Simulation summary

crystal, space group, case, method, remark, defect formation energy [eV]
CaPS3, R-3, "Ca_i^{0} defect, 40-atom supercell, referenced to the pure elements", LDA, doubtful: it includes the strain energy of another functional's geometry, -1.60
ScMo2Al4, I4/mmm, "C_i^{0} defect, 28-atom supercell, referenced to the pure elements", vdW-DF3-opt2, doubtful: it includes the strain energy of another functional's geometry, 1.19
InGa2AlAs4, I-4, "V_In^{0} defect, 40-atom supercell, referenced to the pure elements", AM05, doubtful: it includes the strain energy of another functional's geometry, 3.46
Ti3GeO8, P2, "neutral O vacancy (site 3 of 4), 24-atom cell, from the pure elements", SevenNet-l3i5 (machine-learned potential), -, 3.67